First-principles data

With rev-vdW-DF2, we obtain for one Br_Si substitutional defect at 5.4 Å depth under the C49-TiSi2(021) surface with Si termination (axes a < c < b) (remark: the real surface would probably be partly covered by its own adatoms) a vertical position of Br above the clean surface's outermost atoms of -5.33 angstrom, an off-centre displacement of the bromine atom of 0.11 angstrom, a Br–Ti nearest-neighbour distance of 2.60 angstrom, a Br–Si nearest-neighbour distance of 2.70 angstrom, a Br Bader charge of -0.78 e and a largest host-lattice atomic displacement u_max of 0.66 angstrom.